Computed values

Within r2SCAN+rVV10, the reaction H2Se(g) → SeH* + H* (dissociative adsorption; SeH goes to the In atom and H to the P atom) at two bonded surface atoms (bare In and bare P) on bare InP(110) surface (1.47 nm² slab cell) is found to have a length of the new Se-In bond in the product of 2.54 Å and a length of the new H-P bond in the product of 1.42 Å.